Simulation summary

HfO2 (hafnium oxide), struck O lattice atom, baddeleyite, monoclinic angle β = 99°, a < b < c, 3 Hf nearest neighbours, 192-atom box at 0 K, PKA kicked along [1 -0.98 0.34], 17° off the direction to a bonded neighbour, path passing 0.6 Å from the Hf atom 2.0 Å in front, single trajectory with a 42.8 eV PKA by HSE06 on r²SCAN geometries (remark: not checked against measurements) -> E_stored (relaxed defect configuration) 5.21 eV